Calculated properties

* amorphous La0.67Mg0.23Hf0.1O1.43: r2SCAN+rVV10 (remark: a learned potential made the glass; this method failed its lab check; its conductivities tend to be low) Allen–Feldman thermal conductivity κAF at T = 600 K 0.867 W/mK
* non-crystalline silicon aluminum titanium oxide (Si₀.₅Al₀.₄Ti₀.₁O₁.₈): r2SCAN+rVV10 (remark: a learned potential made the glass) average BEC of Al 2.84 e, average BEC of O -1.76 e, average BEC of Si 3.26 e, average BEC of Ti 3.87 e
* non-crystalline Ti-doped SiO₂ (6 cation % Ti): HSE06 (remark: a learned potential made the glass) calculated electronic gap counting tail states 5.576 eV
* non-crystalline AlBON (22.1 at.% Al, 19.6 at.% B, 49.5 at.% O and 8.7 at.% N): r2SCAN+rVV10 (remark: a learned potential made the glass) average BEC of Al 2.79 e, average BEC of B 2.10 e, average BEC of N -1.96 e, average BEC of O -1.73 e
* non-crystalline B₀.₄C₀.₂₄N₀.₃₆:H (50 at.% H, 2.376 g/cm3): r2SCAN+rVV10 (remark: a learned potential made the glass; the glass is under strong stress) P 39.0 GPa
* non-crystalline ZTO (Sn:Zn = 51:49): r2SCAN (remark: a learned potential made the glass) static dielectric constant ε0 13.559
* non-crystalline zirconium yttrium hafnium oxide (Zr₀.₇Y₀.₂₁Hf₀.₀₉O₁.₈₉₅): r2SCAN+rVV10 (remark: a learned potential made the glass) harmonic specific heat at 100 K 0.169 J/(g K), harmonic specific heat at 150 K 0.264 J/(g K), harmonic specific heat at 200 K 0.338 J/(g K), harmonic specific heat at 250 K 0.391 J/(g K), harmonic specific heat at 300 K 0.429 J/(g K), harmonic specific heat at 400 K 0.477 J/(g K)
* non-crystalline S-As-Se (39 at.% As and 21 at.% Se, balance S): r2SCAN+rVV10 (remark: a learned potential made the glass) mass per unit volume 3.55 g/cm^3
* non-crystalline Se-Te-Si (27 at.% Te and 21 at.% Si, balance Se): r2SCAN+rVV10 (remark: a learned potential made the glass) harmonic specific heat at 100 K 0.201 J/(g K), harmonic specific heat at 150 K 0.238 J/(g K), harmonic specific heat at 200 K 0.260 J/(g K), harmonic specific heat at 250 K 0.273 J/(g K), harmonic specific heat at 300 K 0.282 J/(g K), harmonic specific heat at 400 K 0.292 J/(g K)
* amorphous As5Te49Se46: r2SCAN+rVV10 (remark: a learned potential made the glass) mass per unit volume 5.13 g/cm^3
* non-crystalline Si-Ta-O (cation ratio Si:Ta = 84:16): HSE06 (remark: a learned potential made the glass) calculated electronic gap counting tail states 5.455 eV
* non-crystalline Al₃NO₃, Hᵢ, mean value for the sites sampled: r2SCAN (remark: the same calculation in HSE06 failed its lab check in oxides; a learned potential made the glass) (+1/0) thermodynamic transition level above the valence band edge 3.74 eV, (0/−1) thermodynamic transition level above the valence band edge 1.17 eV, (+1/−1) thermodynamic transition level above the valence band edge 2.46 eV